[HSE06] wurtzite GaN, palladium-for-gallium substitution (PdGa), charge q = 0, 2S = 3: distance from Pd to N (the 4 nearest N) = 2.08 Å, stretching force constant between Pd and N (the 4 nearest N) = 6.7 eV/Å²